Within r2SCAN meta-GGA, SnPbSi2O8 (Cmmm) is found to have a volume per atom of 10.3 Å³ per atom.

Within r2SCAN meta-GGA, the Be-Sc compound Be₅Sc (P6/mmm) is found to have a volume per atom of 10.4 Å³ per atom.

the Hf-Ir-Rh-Sn compound HfIrRhSn (I4̄m2) was studied in r2SCAN meta-GGA, where its volume per atom equals 16.8 Å³ per atom.

Within r2SCAN meta-GGA, HgIn₄SSb₄ (R3m) (+1% [11̄00] uniaxial strain) is found to have a volume per atom of 33.7 Å³ per atom.

the Ni-Cu-Al compound Ni₂Cu₂Al (I4/mmm) ((001) plane strained biaxially by +1%) was studied in HSE06 hybrid DFT (remark: doubtful: it relaxed to a cell whose proportions differ from the given one's by over 8%), where its volume per atom equals 11.6 Å³ per atom.

hR24-tungsten triboride was studied in PET-MAD-S 1.6 (machine-learned potential), where its volume per atom equals 9.2 Å³ per atom.

Within DFT (PBEsol), Cu₃S₂TaTe₂ (Cmm2) (-1.5% [010] uniaxial strain) is found to have a volume per atom of 22.3 Å³ per atom.

In₇PSb₆ (I4̄m2) was studied in r2SCAN+D4, where its volume per atom equals 33.4 Å³ per atom.